Calculated properties

At the DFT-PBEsol level, Li substituting for Ge in GeCu2O4 [Fddd] (1 in 4) (remark: not the ground state; doubtful) shows a D(E) averaged from about 0.4 eV below to about 0.4 eV above E_F of 0.519 states/eV per atom and a total magnetic moment per cell of 4.089 Bohr magnetons. According to SOGGA11, the Ti(V) defect (site 3 of 3) in HfV₃Al₂C₂ [P3m1] (1 in 12) has a substitution energy of -0.41 eV. According to DFT-PBEsol, K2Au4AsPSe8 [P222] has a lowest photon energy hν with α ≥ 10 μm⁻¹ of 1.665 eV, a reflectivity R(λ = 589 nm) of 32.34 %, a refractive index at 589 nm of 3.414, an optical extinction coefficient at a wavelength of 589 nm of 0.836, a refractive index at 193 nm of 1.856 and an optical extinction coefficient at a wavelength of 193 nm of 1.677. According to DFT-r2SCAN, Sc₂CuGa₂ (010) [C2/m] (6.2 Å film) has a D(E) averaged from about 0.2 eV below to about 0.2 eV above E_F of 1.029 states/eV per atom. At the BEEF-vdW level, Co₂PtNi₈ [C2/m] shows a magnetic moment per atom of 0.80 Bohr magnetons per atom. At the DFT-PBEsol level, Al substituting for Zn (5-fold site) in CaPdZn2Ge [C2] (1 in 10) shows a D(E) averaged from about 0.4 eV below to about 0.4 eV above E_F of 0.466 states/eV per atom. At the DFT-r2SCAN level, Zn₁₇AgSe₁₈ [R3m] (remark: doubtful) shows a largest local magnetic moment (spin contribution) of 0.040 Bohr magnetons. At the HISS level, the (100) surface of Rb3AuSn4 [Pmmn] (7.1 Å film) shows a theoretical bandgap energy of 1.44 eV.